DFT results

With r²SCAN+rVV10, we obtain for triclinic C5H8N6O [P-1] an energy spacing of the two uppermost valence bands of 0.05 eV. Calculations on bodieite (Bi2O10STe2) with r2SCAN yield an EFG tensor eigenvalue V_zz for S of -0.61 ×10²¹ V/m², an electric field gradient asymmetry η at the sulfur nucleus of 0.03, a S quadrupolar coupling magnitude of 1.02 MHz and a highest nuclear quadrupole resonance frequency of sulfur of 0.508 MHz. Calculations on tetragonal AlP [P42/mnm] with r2SCAN yield an energy spacing of the two uppermost valence bands of 0.00 eV. Calculations on rhombohedral ClI2La2 [R-3m] with r²SCAN+rVV10 yield a DOS(E_F) (with SOC) of 0.49 per eV per atom. Calculations on triclinic C30H24MnN4O8 [P-1] with r²SCAN+rVV10 yield a bulk modulus of 18 GPa. With r²SCAN shifted to the HSE06 gap, we obtain for triclinic BaLa2O8Te [P-1] a photon energy at which the direct absorption coefficient reaches 1 μm⁻¹ of 5.37 eV, a calculated E_onset − E_g of 1.10 eV, a photon energy at which the direct absorption coefficient reaches 10 μm⁻¹ of 6.10 eV, an α at 589 nm (direct transitions only) of 0.00 per μm and a maximum theoretical PV efficiency for a 0.5-micrometer-thick absorber (direct absorption only) of 0.0 %. With r2SCAN, we obtain for rhombohedral B6Ba7O18Pd [R-3] a bandgap pressure coefficient α_P of 31.7 meV/GPa, a calculated hydrostatic deformation potential of the gap (dE_g/dlnV) of -2.18 eV, a calculated volume deformation potential of the minimum direct band gap of -2.17 eV and a bulk modulus −V(∂P/∂V) of 68.6 GPa. Calculations on orthorhombic AgIn3Sn [Fmmm] with r2SCAN yield an Ag 4d orbital occupancy per atom of 9.8, a normalized first moment of the occupied Ag 4d projected density of states about E_F of -5.47 eV, an In 5s orbital occupancy per atom of 1.3, a normalized first moment of the occupied In 5s projected density of states about E_F of -4.98 eV, an In 5p orbital occupancy per atom of 1.9 and a normalized first moment of the occupied In 5p projected density of states about E_F of -3.48 eV. With r2SCAN, we obtain for monoclinic Al3MoTi6 [P21/m] a maximum sphere-projected spin moment of 1.03 μ_B. Calculations on Y4Rh4Ga [C2/m] with r2SCAN yield an ε′(633 nm) of -0.21 and an imaginary relative permittivity (2nk) at 633 nm of 18. With r²SCAN+rVV10, we obtain for triclinic C10H6Br2O2S3 [P-1] an electron effective mass at 23° from [11−1] of 2.4 mₑ, an electron effective mass at 9° from [1−10] of 5.4 mₑ and an electron effective mass at 25° from [111] of 19 mₑ. Calculations on La3YTe6 [Pnnm] with r²SCAN+rVV10 shifted to the HSE06 gap yield a static index of refraction (electronic only) of 3.13, a high-frequency dielectric constant ε_∞ of 9.78, a n at 589 nm of 3.73, a birefringence in the long-wavelength limit of 0.109, a birefringence (λ = 589 nm) of 0.246 and a photon energy at which the direct absorption coefficient reaches 1 μm⁻¹ of 1.09 eV. Calculations on triclinic C10H5ClO3 [P-1] with r²SCAN+rVV10 yield a bulk modulus of 15 GPa. Calculations on tetragonal NbNi12Si3 [P4/mmm] with r2SCAN yield a ħω_p (intraband, unscreened) of 2.12 eV, a smallest principal Drude plasma energy ħω_p of 1.16 eV, a ħω of the lowest plasmon of 19.24 eV, a −Re(ε)/Im(ε) at a wavelength of 633 nm of 0.27, an opaque-surface solar absorptance α_sol of 36 % and a visible light transmittance of a 10 nm film of 17 %. Calculations on Ca2Ru7O18 [P-1] with r2SCAN yield a magnetization M of 0.00 μB per atom. With r2SCAN, we obtain for orthorhombic PPd2Pt [Pnma] a nearest-neighbour Pt–P distance of 2.28 Å and a nearest-neighbour Pd–P distance of 2.32 Å.